Computed values

| Compound | Symmetry | Case | Theory | Result |
|---|---|---|---|---|
| W2IrPt | Pmm2, #25 | (100) plane strained biaxially by -0.75% | r²SCAN | density of states within about 0.2 eV of the Fermi level 0.452 states/eV per atom; mean Fermi velocity 5.559 10⁵ m/s; energy relative to the unstrained cell 3.820 meV/atom; mean in-plane stress, positive in tension -5.389 GPa |
| HfTiSi2 | Pmc21, #26 | -2% uniaxial deformation along [010] | PBEsol | density of states within about 0.2 eV of the Fermi level 0.259 states/eV per atom; energy relative to the unstrained cell 5.901 meV/atom; uniaxial stress, positive in tension -5.861 GPa |